Crystal	Symmetry	System	Theory	Remark	Result
AlMo$_3$	Pm-3n, #223	0.2 at.% excess Mo	r²SCAN + transition-state theory with r²SCAN vibrations	this method missed its lab check on diffusion in compounds; a lower path may exist	activation energy for net-transport (not tracer) diffusion of Al at 300 °C 5.93 eV; log₁₀ of the Al diffusivity for net mass transport (not the tracer diffusivity) in cm²/s at 100 °C -81.5; log₁₀ of the Al diffusivity for net mass transport (not the tracer diffusivity) in cm²/s at 300 °C -53.7; log₁₀ of the Al diffusivity for net mass transport (not the tracer diffusivity) in cm²/s at 400 °C -46.0; Arrhenius prefactor of the net-transport (non-tracer) diffusivity of Al 0.03 cm²/s; activation volume describing the pressure dependence of the net-transport, non-tracer diffusivity of Al 0.76 atomic volumes
tantalum trialuminide	I4/mmm, #139	stoichiometric crystal, D022 structure	r²SCAN + transition-state theory with r²SCAN vibrations	this method missed its lab check on diffusion in compounds; a lower path may exist	Arrhenius activation energy of the basal-plane mass-transport diffusion coefficient of Al (not the tracer coefficient) at 300 °C 2.87 eV; lg(D$_{⊥c}$/(cm²/s)) of Al, net-transport non-tracer diffusivity, T = 100 °C -40.0; lg(D$_{⊥c}$/(cm²/s)) of Al, net-transport non-tracer diffusivity, T = 300 °C -26.5; lg(D$_{⊥c}$/(cm²/s)) of Al, net-transport non-tracer diffusivity, T = 400 °C -22.8; pre-exponential factor of the net-transport (non-tracer) diffusion coefficient of Al in the basal plane 0.05 cm²/s; V$_a$ of basal-plane D_Al (net-transport diffusivity, not tracer) 1.03 atomic volumes
copper dialuminide	I4/mcm, #140	0.2 at.% excess Cu	PBEsol + transition-state theory with r²SCAN vibrations	the same calculation in r2SCAN missed its lab check on diffusion in compounds; a lower path may exist	E$_a$(Al, ∥ c, 300 °C) for net transport, non-tracer 1.67 eV; base-10 logarithm of the net-transport diffusion coefficient of aluminum along [001], as distinct from its tracer value, in cm²/s at 100 °C -25.2; base-10 logarithm of the net-transport diffusion coefficient of aluminum along [001], as distinct from its tracer value, in cm²/s at 300 °C -17.3; base-10 logarithm of the net-transport diffusion coefficient of aluminum along [001], as distinct from its tracer value, in cm²/s at 400 °C -15.1
zirconium trialuminide	Pm-3m, #221	0.2 at.% excess Al	r²SCAN + transition-state theory with r²SCAN vibrations	this method missed its lab check on diffusion in compounds; a lower path may exist	activation energy for net-transport (not tracer) diffusion of Al at 300 °C 1.89 eV; log₁₀ of the Al diffusivity for net mass transport (not the tracer diffusivity) in cm²/s at 100 °C -26.9; log₁₀ of the Al diffusivity for net mass transport (not the tracer diffusivity) in cm²/s at 300 °C -18.0; log₁₀ of the Al diffusivity for net mass transport (not the tracer diffusivity) in cm²/s at 400 °C -15.5; Arrhenius prefactor of the net-transport (non-tracer) diffusivity of Al 0.04 cm²/s; activation volume describing the pressure dependence of the net-transport, non-tracer diffusivity of Al 1.18 atomic volumes
AlZr$_3$	Pm-3m, #221	stoichiometric crystal	r²SCAN + transition-state theory with r²SCAN vibrations	this method missed its lab check on diffusion in compounds; leaves out a mechanism that could be faster; a lower path may exist	activation energy for net-transport (not tracer) diffusion of Al at 300 °C 3.94 eV; log₁₀ of the Al diffusivity for net mass transport (not the tracer diffusivity) in cm²/s at 100 °C -52.0; log₁₀ of the Al diffusivity for net mass transport (not the tracer diffusivity) in cm²/s at 300 °C -33.4; log₁₀ of the Al diffusivity for net mass transport (not the tracer diffusivity) in cm²/s at 400 °C -28.2; Arrhenius prefactor of the net-transport (non-tracer) diffusivity of Al 20 cm²/s; activation volume describing the pressure dependence of the net-transport, non-tracer diffusivity of Al 0.64 atomic volumes
AlCu$_3$	Pmmn, #59	stoichiometric crystal, with the a axis shorter than b	r²SCAN + transition-state theory with r²SCAN vibrations	this method missed its lab check on diffusion in compounds; leaves out a mechanism that could be faster; a lower path may exist	local Arrhenius slope at 300 °C, as an activation energy, of the net-transport (not tracer) diffusivity of Al in the b direction 2.16 eV; log10 of the mass-transport (non-tracer) diffusion coefficient of Al along the b axis in cm²/s at 100 °C -30.6; log10 of the mass-transport (non-tracer) diffusion coefficient of Al along the b axis in cm²/s at 300 °C -20.4; log10 of the mass-transport (non-tracer) diffusion coefficient of Al along the b axis in cm²/s at 400 °C -17.6; pre-exponential D$_0$ for net mass transport of Al along [010], non-tracer 0.04 cm²/s; V$_a$ of D_Al parallel to the b-axis (net-transport diffusivity, not tracer) 0.89 atomic volumes
AlHf	Cmcm, #63	0.2 at.% excess Hf	RPBE + transition-state theory with r²SCAN vibrations	the same calculation in r2SCAN missed its lab check on diffusion in compounds; a lower path may exist	E$_a$(Al, ∥ c, 300 °C) for net transport, non-tracer 2.21 eV; base-10 logarithm of the net-transport diffusion coefficient of aluminum along [001], as distinct from its tracer value, in cm²/s at 100 °C -32.6; base-10 logarithm of the net-transport diffusion coefficient of aluminum along [001], as distinct from its tracer value, in cm²/s at 300 °C -22.6; base-10 logarithm of the net-transport diffusion coefficient of aluminum along [001], as distinct from its tracer value, in cm²/s at 400 °C -19.7
Mo$_3$Al$_8$	C2/m, #12	0.2 at.% excess Al, cell with β = 101°	PBEsol + transition-state theory with r²SCAN vibrations	the same calculation in r2SCAN missed its lab check on diffusion in compounds; a lower path may exist	local Arrhenius slope at 300 °C, as an activation energy, of the net-transport (not tracer) diffusivity of Al in the b direction 3.26 eV; log10 of the mass-transport (non-tracer) diffusion coefficient of Al along the b axis in cm²/s at 100 °C -44.3; log10 of the mass-transport (non-tracer) diffusion coefficient of Al along the b axis in cm²/s at 300 °C -28.9; log10 of the mass-transport (non-tracer) diffusion coefficient of Al along the b axis in cm²/s at 400 °C -24.7
NiAl$_3$	Pnma, #62	0.2 at.% excess Al	r²SCAN + transition-state theory with r²SCAN vibrations	this method missed its lab check on diffusion in compounds; leaves out a mechanism that could be faster; a lower path may exist	E$_a$ of the net-transport (non-tracer) diffusivity of Al along a at 300 °C 2.46 eV; log10 D_Al (cm²/s) at 100 °C, ∥ a, net transport, not tracer -33.4; log10 D_Al (cm²/s) at 300 °C, ∥ a, net transport, not tracer -21.8; log10 D_Al (cm²/s) at 400 °C, ∥ a, net transport, not tracer -18.6; a-axis diffusion prefactor D$_0$ for net transport of aluminum, not tracer 0.7 cm²/s; activation volume of the non-tracer, net-transport diffusivity of Al in the [100] direction 0.58 atomic volumes
Ni2Al3	P-3m1	0.2 at.% excess Al	r²SCAN + transition-state theory with r²SCAN vibrations	this method missed its lab check on diffusion in compounds; leaves out a mechanism that could be faster; a lower path may exist	Arrhenius activation energy of the basal-plane mass-transport diffusion coefficient of Al (not the tracer coefficient) at 300 °C 2.68 eV; lg(D$_{⊥c}$/(cm²/s)) of Al, net-transport non-tracer diffusivity, T = 100 °C -41.7; lg(D$_{⊥c}$/(cm²/s)) of Al, net-transport non-tracer diffusivity, T = 300 °C -29.0; lg(D$_{⊥c}$/(cm²/s)) of Al, net-transport non-tracer diffusivity, T = 400 °C -25.5; pre-exponential factor of the net-transport (non-tracer) diffusion coefficient of Al in the basal plane 4e-06 cm²/s; V$_a$ of basal-plane D_Al (net-transport diffusivity, not tracer) 0.55 atomic volumes
niobium trialuminide	I4/mmm, #139	stoichiometric crystal, D022 structure	PBEsol + transition-state theory with r²SCAN vibrations	the same calculation in r2SCAN missed its lab check on diffusion in compounds; leaves out a mechanism that could be faster; a lower path may exist	E$_a$(Al, ∥ c, 300 °C) for net transport, non-tracer 3.20 eV; base-10 logarithm of the net-transport diffusion coefficient of aluminum along [001], as distinct from its tracer value, in cm²/s at 100 °C -43.9; base-10 logarithm of the net-transport diffusion coefficient of aluminum along [001], as distinct from its tracer value, in cm²/s at 300 °C -28.9; base-10 logarithm of the net-transport diffusion coefficient of aluminum along [001], as distinct from its tracer value, in cm²/s at 400 °C -24.7
RhAl	Pm-3m	0.2 at.% excess Rh	r²SCAN + transition-state theory with r²SCAN vibrations	this method missed its lab check on diffusion in compounds; a lower path may exist	activation energy for net-transport (not tracer) diffusion of Al at 300 °C 2.20 eV; log₁₀ of the Al diffusivity for net mass transport (not the tracer diffusivity) in cm²/s at 100 °C -33.2; log₁₀ of the Al diffusivity for net mass transport (not the tracer diffusivity) in cm²/s at 300 °C -22.8; log₁₀ of the Al diffusivity for net mass transport (not the tracer diffusivity) in cm²/s at 400 °C -19.9; Arrhenius prefactor of the net-transport (non-tracer) diffusivity of Al 0.0004 cm²/s; activation volume describing the pressure dependence of the net-transport, non-tracer diffusivity of Al 0.51 atomic volumes